First-principles data

At the r²SCAN level, MgZrNi2 (space group P4/mmm, No. 123) shows a mean imaginary dielectric constant ε₂ due to interband transitions at wavelengths of 800 to 2500 nm of 22.
According to r²SCAN, BaAu4Bi (space group F-43m, No. 216) has a mean imaginary dielectric constant ε₂ due to interband transitions at wavelengths of 800 to 2500 nm of 26.
At the r²SCAN level, Sc2Pt4AlGe (space group Amm2, No. 38) shows a mean imaginary dielectric constant ε₂ due to interband transitions at wavelengths of 800 to 2500 nm of 18.
According to r²SCAN, RaAl4 (space group I4/mmm, No. 139) has a mean imaginary dielectric constant ε₂ due to interband transitions at wavelengths of 800 to 2500 nm of 22.
According to r²SCAN, Ag4SbTe (space group P4/mmm, No. 123) has a mean imaginary dielectric constant ε₂ due to interband transitions at wavelengths of 800 to 2500 nm of 15.
According to r²SCAN, Pd8Zn2P (space group P4/mmm) has a mean imaginary dielectric constant ε₂ due to interband transitions at wavelengths of 800 to 2500 nm of 37.
At the r²SCAN level, Pd6AgBi2 (space group C2/m, No. 12) shows a mean imaginary dielectric constant ε₂ due to interband transitions at wavelengths of 800 to 2500 nm of 43.
According to r²SCAN, Ir2GeSb (space group Pmc21) has a mean imaginary dielectric constant ε₂ due to interband transitions at wavelengths of 800 to 2500 nm of 9.9.
At the r²SCAN level, CaMn6Ge6 (space group P6/mmm) shows a mean imaginary dielectric constant ε₂ due to interband transitions at wavelengths of 800 to 2500 nm of 28.
At the r²SCAN level, Ca3Cu4Ge4 (space group Immm) shows a mean imaginary dielectric constant ε₂ due to interband transitions at wavelengths of 800 to 2500 nm of 24.
At the r²SCAN level, UGeSe (space group I4/mmm, No. 139) shows a mean imaginary dielectric constant ε₂ due to interband transitions at wavelengths of 800 to 2500 nm of 27.
According to r²SCAN, MgAu2 (space group Cmcm) has a mean imaginary dielectric constant ε₂ due to interband transitions at wavelengths of 800 to 2500 nm of 40.
According to r²SCAN, Zr3AuO (space group Cmcm, No. 63) has a mean imaginary dielectric constant ε₂ due to interband transitions at wavelengths of 800 to 2500 nm of 29.
According to r²SCAN+rVV10, LaBi2Sb (space group P4/mmm) has a mean imaginary dielectric constant ε₂ due to interband transitions at wavelengths of 800 to 2500 nm of 38.
According to r²SCAN, Sc2Rh4ZnIn (space group P4/mmm) has a mean imaginary dielectric constant ε₂ due to interband transitions at wavelengths of 800 to 2500 nm of 35.
At the r²SCAN level, Dy2MgSi2 (space group P4/mbm, No. 127) shows a mean imaginary dielectric constant ε₂ due to interband transitions at wavelengths of 800 to 2500 nm of 17.
At the r²SCAN level, LaAgAs2 (space group Fmm2, No. 42) shows a mean imaginary dielectric constant ε₂ due to interband transitions at wavelengths of 800 to 2500 nm of 8.8.
At the r²SCAN level, YPd14Au (space group P4/mmm, No. 123) shows a mean imaginary dielectric constant ε₂ due to interband transitions at wavelengths of 800 to 2500 nm of 51.
According to r²SCAN, WPd12In3 (space group P4/mmm, No. 123) has a mean imaginary dielectric constant ε₂ due to interband transitions at wavelengths of 800 to 2500 nm of 50.
At the r²SCAN level, BaRu2Ga2B (space group P4/mmm, No. 123) shows a mean imaginary dielectric constant ε₂ due to interband transitions at wavelengths of 800 to 2500 nm of 14.
According to r²SCAN, Nb6NiSn2 (space group P-62m, No. 189) has a mean imaginary dielectric constant ε₂ due to interband transitions at wavelengths of 800 to 2500 nm of 44.
According to r²SCAN+rVV10, Y4GaPTe2 (space group P2/m, No. 10) has a mean imaginary dielectric constant ε₂ due to interband transitions at wavelengths of 800 to 2500 nm of 18.
At the r²SCAN level, Fe3Rh4Ge (space group P4/mmm, No. 123) shows a mean imaginary dielectric constant ε₂ due to interband transitions at wavelengths of 800 to 2500 nm of 38.
According to r²SCAN, Hf3MnCo2 (space group P4/mmm, No. 123) has a mean imaginary dielectric constant ε₂ due to interband transitions at wavelengths of 800 to 2500 nm of 21.